Calculated properties

- ordered Al0.25In0.75P [P-43m]: DFT-r2SCAN D_calc 4.236 g/cm^3, avg. NN distance rNN 2.451 angstrom, a-axis length 5.791 angstrom, average distance from Al to its 4 nearest neighbors 2.392 angstrom, average distance from In to its 4 nearest neighbors 2.548 angstrom
- InScZnO4 [R3m], (11-20) surface, 5.1 Å film: DFT-PBE (remark: doubtful: it includes the strain energy of another functional's geometry) surface formation energy 1.20 J m⁻²